First-principles data

Formula & Space group & Case & Functional & Remark & Result \\
\hline
4H-SiC & P63mc & Zn on Si's site, 4H polytype, charge 0, spin 1, on the hexagonal site of Si, about Cs symmetry, nucleus: C with 4 Si at 1.89 to 1.90 Å, 5.43 Å from the atom with the most spin, mean of 2 alike & r2SCAN on HSE06 geometries & in a test radical the isotropic part was over 25% off the all-electron value & isotropic ¹³C hyperfine coupling constant 7.81 MHz; b(¹³C) (where A∥ = a + 2b) 4.33 MHz \\
cubic diamond (C) & - & O on a lattice site, charge +1, spin 1/2, about C3v symmetry, nucleus: C with 3 C at 1.48 Å, with the most spin & DD-PBE0 on HSE06 geometries & - & isotropic ¹³C hyperfine coupling constant 135 MHz; b(¹³C) (where A∥ = a + 2b) 77.6 MHz; N↑ − N↓ in the atom's Voronoi cell 0.658 electrons \\